| crystal | symmetry | functional | remark | result | measured |
|---|---|---|---|---|---|
| SrBi2B4O10 | P-1 | r2SCAN | - | ε$_{∞}$ 3.59; ε$_{ion}$ 9.25; index of refraction (n) 1.89; birefringence Δn 0.089; electronic zero-frequency reflectivity R(0) 0.096; optical polarizability 23.2 Å³ per formula unit | - |
| BS$_{2}$F$_{3}$ | C2/c | r2SCAN and r2SCAN+rVV10 | has imaginary modes | ε$_{∞}$ 3.05; index of refraction (n) 1.75; birefringence Δn 0.703; electronic zero-frequency reflectivity R(0) 0.074; optical polarizability 10.5 Å³ per formula unit; highest LO frequency of the IR-active modes 1513 cm⁻¹ | - |
| Ag$_{2}$MnTeO$_{6}$ | R3 | r2SCAN+U and HSE06 | - | ε$_{∞}$ 5.10; ε$_{ion}$ 6.70; index of refraction (n) 2.26; birefringence Δn 0.170; electronic zero-frequency reflectivity R(0) 0.149; optical polarizability 17.6 Å³ per formula unit | - |
| PdN$_{2}$F$_{2}$ | C2/m | HSE06 | - | ε$_{∞}$ 2.33; index of refraction (n) 1.53; birefringence Δn 0.233; electronic zero-frequency reflectivity R(0) 0.044; optical polarizability 5.80 Å³ per formula unit | - |
| double perovskite Sr$_{2}$YRuO$_{6}$ | - | r2SCAN and HSE06 | - | ε$_{∞}$ 4.77; ε$_{ion}$ 16.8; index of refraction (n) 2.18; birefringence Δn 0.017; electronic zero-frequency reflectivity R(0) 0.138; optical polarizability 18.2 Å³ per formula unit | - |
| Cu$_{3}$TiO$_{4}$ | P2$_{1}$/c | r2SCAN+U and HSE06 | - | ε$_{∞}$ 5.98; ε$_{ion}$ 21.4; index of refraction (n) 2.45; birefringence Δn 0.272; electronic zero-frequency reflectivity R(0) 0.176; optical polarizability 13.6 Å³ per formula unit | - |
| Ba$_{2}$SnTe$_{2}$S$_{2}$ | P2$_{1}$/m | HSE06 | - | ε$_{∞}$ 5.95; index of refraction (n) 2.44; birefringence Δn 0.240; electronic zero-frequency reflectivity R(0) 0.175; optical polarizability 34.6 Å³ per formula unit | - |
| Ba$_{4}$P$_{3}$ | Pbam | r2SCAN and r2SCAN+rVV10 | - | ε$_{∞}$ 8.00; ε$_{ion}$ 15.2; index of refraction (n) 2.83; birefringence Δn 0.103; electronic zero-frequency reflectivity R(0) 0.228; optical polarizability 39.1 Å³ per formula unit | - |
| Ca$_{2}$ZnMoN$_{4}$ | Pmn2$_{1}$ | HSE06 | - | ε$_{∞}$ 5.22; index of refraction (n) 2.29; birefringence Δn 0.208; electronic zero-frequency reflectivity R(0) 0.153; optical polarizability 16.8 Å³ per formula unit | - |
| Sr$_{2}$Ag$_{3}$RuO$_{6}$ | C2/m | HSE06 | - | ε$_{∞}$ 5.04; index of refraction (n) 2.24; birefringence Δn 0.221; electronic zero-frequency reflectivity R(0) 0.147; optical polarizability 27.2 Å³ per formula unit | - |
| BaY$_{2}$F$_{8}$ | C2/m | r2SCAN | - | ε$_{∞}$ 2.45; ε$_{ion}$ 7.58; index of refraction (n) 1.57; birefringence Δn 0.027; electronic zero-frequency reflectivity R(0) 0.049; optical polarizability 12.0 Å³ per formula unit | refractive index 1.51 (monoclinic, at 1000 nm, average over directions) |
| Yb4OCl6 | P63mc | r2SCAN | - | ε$_{∞}$ 4.21; ε$_{ion}$ 5.52; index of refraction (n) 2.05; birefringence Δn 0.057; electronic zero-frequency reflectivity R(0) 0.119; optical polarizability 29.8 Å³ per formula unit | - |
| CaNi$_{3}$(CO$_{3}$)$_{4}$ | R32 | HSE06 | - | ε$_{∞}$ 3.09; index of refraction (n) 1.76; birefringence Δn 0.209; electronic zero-frequency reflectivity R(0) 0.076; optical polarizability 19.6 Å³ per formula unit | - |
| Na$_{4}$PuO$_{4}$(OH)$_{3}$·2H$_{2}$O | P$\bar{1}$ | HSE06 | - | ε$_{∞}$ 2.46; index of refraction (n) 1.57; birefringence Δn 0.056; electronic zero-frequency reflectivity R(0) 0.049; optical polarizability 17.8 Å³ per formula unit | - |
| AgFeF$_{4}$ | Pmna | r2SCAN+U and HSE06 | has imaginary modes | ε$_{∞}$ 2.76; index of refraction (n) 1.66; birefringence Δn 0.073; electronic zero-frequency reflectivity R(0) 0.062; optical polarizability 7.16 Å³ per formula unit; highest LO frequency of the IR-active modes 648 cm⁻¹ | - |
| BaZn(CO$_{3}$)$_{2}$ | R$\bar{3}$ | r2SCAN | has imaginary modes | ε$_{∞}$ 2.90; index of refraction (n) 1.70; birefringence Δn 0.190; electronic zero-frequency reflectivity R(0) 0.068; optical polarizability 11.5 Å³ per formula unit; highest LO frequency of the IR-active modes 1552 cm⁻¹ | - |